DFT results

Crystal  Case  Theory  Remark  Average M–OH bond length for surface OH coordinated to 2 cations [Å]  Average net charge from Bader analysis of surface OH attached to 2 metal centers [e]  Average metal–H2O bond length of surface μ_1-H2O [Å]  Mean QTAIM charge of surface H2O with 1 nearest-neighbour cation [e]
freestanding (111)-oriented monoclinic HfO2 (P21/c) thin film with a thickness of 5 cation layers  double-sided H2O adsorption, 3 per side per 49 Å² cell  r2SCAN+rVV10  not checked against measurements  2.13  -0.68  2.31  0.02